{"formula": "Nb4InC2Sb", "sg": "P-6m2", "xc": "r²SCAN", "shortest Nb–C distance [Å]": 2.20, "shortest Nb–Sb distance [Å]": 2.89, "shortest Nb–In distance [Å]": 3.03}
{"formula": "tetragonal NiPtNbO₆", "sg": "#102", "xc": "r2SCAN+U", "shortest Nb–O distance [Å]": 1.95, "shortest Pt–O distance [Å]": 1.95, "shortest Ni–O distance [Å]": 2.02}
{"formula": "monoclinic Ca₅Mg₆", "sg": "#12", "xc": "r²SCAN", "shortest Mg–Mg distance [Å]": 3.06, "shortest Ca–Mg distance [Å]": 3.27}
{"formula": "cubic VCrRuSi", "sg": "#216", "xc": "r²SCAN", "shortest Cr–Si distance [Å]": 2.53, "shortest V–Cr distance [Å]": 2.53, "shortest V–Ru distance [Å]": 2.53}